DFT results

PET-OMat-S (machine-learned potential) gives Li2HgSnSeTe3 (Cm) (+2.4% uniaxial strain along [010], other dimensions held) (remark: without LO-TO splitting) a maximum zone-center phonon frequency (no LO-TO splitting) of 322 cm-1.

RPA@r2SCAN predicts that half-Heusler ScRhTe has an E_f of -1.14 eV/atom.